Simulation summary

Task: estimate the LAK on r²SCAN geometries result for an In atom (bonded to 5 O; 3.13 Å from the defect) at an O vacancy holding one H (charge +1; as H on metal; the missing O was bonded to 3 In; nearest metals In at 2.0 Å, In at 2.1 Å, In at 2.3 Å, Zn at 3.1 Å and In at 3.1 Å) in amorphous InGaZnO4 (a-InGaZnO4) (remark: such values missed their lab check, which had only other elements; a learned potential made the glass).
Answer: ¹¹⁵In nuclear quadrupole coupling constant (C_Q) 199 MHz

Task: estimate the HSE06 ΔSCF result for an O atom (bonded to 1 H at 0.96 Å and 2 Hf at 2.05 to 2.25 Å; bonded to the added H; 0.3 Å into the monoclinic HfO2 from the interface) at an O vacancy with added 2 H (charge +2; 0.1 Å into the monoclinic HfO2 from the interface) in a stack of monoclinic HfO2(001) slab supported on non-crystalline SiO2 (remark: atoms' shifts narrowly missed their lab check; one small model of the interface).
Answer: O 1s binding energy shift with respect to the same atom without the defect 3.16 eV

Task: estimate the detailed balance with unit sticking on rev-vdW-DF2 result for CH2NH on the Al-terminated (100) surface of RuAl (remark: this method missed its lab check on binding energies).
Answer: log10 of the thermal desorption rate constant k_des in s⁻¹ at 200 °C -0.4, log10 of the thermal desorption rate constant k_des in s⁻¹ at 300 °C 2.7 and log10 of the thermal desorption rate constant k_des in s⁻¹ at 400 °C 4.9

Task: estimate the r²SCAN result for H at a vacancy trap on the Mo sublattice of hexagonal molybdenum phosphide (MoP) (space group P-6m2) (hydrogen with 2 Mo in its first coordination shell) (remark: rough, from a coarse k-mesh).
Answer: Ω_rel -1.0 Å^3